First-principles data

| Crystal | Case | Functional | Remark | Molecular E_ads, negative for exothermic adsorption [eV] |
|---|---|---|---|---|
| amorphous SiO2 with 4.1 OH per nm² | dicarbonyl(methylcyclopentadienyl)(nitrosyl)molybdenum adsorbed on a full inhibitor layer of (dimethylamino)trimethylsilane (bound by SiMe3(NMe2) + H* → SiC3H9* + C2H7N; 2.8 per nm²), less one molecule per cell,, 1.45 nm² cell | ωB97M-V//r²SCAN+rVV10 | not checked against measurements; one patch of a glass that a learned potential made; the slab has a lower form | -0.79 |
| clean tungsten (110) surface | MoOCl4 adsorbed on a full inhibitor layer of butanethiol (bound by BuSH → C4H9S* + ½ H2; 6.1 per nm²), simulation cell cross-section 1.48 nm² | r²SCAN+rVV10 | not checked against measurements; the adsorbed precursor is ionized, so this holds only at about one per cell | -1.84 |
| clean ruthenium (0001) surface | bis(ethylcyclopentadienyl)ruthenium adsorbed on a full inhibitor layer of (diethylamino)trimethylsilane (bound by SiMe3(NEt2) → SiC7H18N* + ½ H2; 1.9 per nm²), simulation cell cross-section 1.57 nm² | optB88-vdW//r²SCAN+rVV10 | not checked against measurements | -0.81 |
| bare Cu(110) | tricarbonyl(trimethylenemethane)ruthenium adsorbed on a full inhibitor layer of (dimethylamino)trimethylsilane (bound by SiMe3(NMe2) → SiC5H14N* + ½ H2; 1.9 per nm²), less one molecule per cell,, 1.08 nm² cell | r²SCAN+rVV10 | not checked against measurements | -2.18 |
| amorphous HfO2 with 6.7 OH per nm² | HfCl4 adsorbed on a full inhibitor layer of HCOOH (bound by HCOOH + OH* → CHO2* + H2O; 6.7 per nm²), 1.19 nm² cell | ωB97M-V//r²SCAN+rVV10 | not checked against measurements; one patch of a glass that a learned potential made | -1.35 |
| bare TiN(100) | H2 adsorbed on a full inhibitor layer of HCOOH (bound by HCOOH → CHO2* + ½ H2; 5.6 per nm²), 1.78 nm² cell | optB88-vdW//r²SCAN+rVV10 | r2SCAN+rVV10 missed its lab check on layers' densities and losses | -0.11 |
| clean molybdenum (110) surface | Mo(CO)6 adsorbed on a full inhibitor layer of diethyl sulfide (bound by Et2S → C2H5S* + C2H5*; 2.6 per nm²), less one molecule per cell,, simulation cell cross-section 1.54 nm² | rev-vdW-DF2//r²SCAN+rVV10 | not checked against measurements; the adsorbed molecule has taken so much charge that it has all but reacted; the inhibitors move aside, over an unknown barrier; the reference layer relaxed to a lower form | -3.54 |